Compound; Symmetry; Theory; Result; measured
barium manganese fluoride; Cmc21; DFT-PBE; "density 4.49 g/cm³; energy above competing phases 0 meV/atom; cohesive energy 4.85 eV/atom"; density = 4.59 g/cm³
Ni7O8; Fm-3m; PBE+U, of the electrons alone, at long wavelengths; "refractive index 2.403; birefringence 0.000"; -